Computed values

Within LAK, ordered Mg3PdAl0.5Ga0.5 (Pmm2) (remark: doubtful: it includes the strain energy of another functional's geometry) is found to have a mixing enthalpy with respect to Pmmn Mg3PdGa and Pmmn Mg3PdAl of 0.330 meV per atom.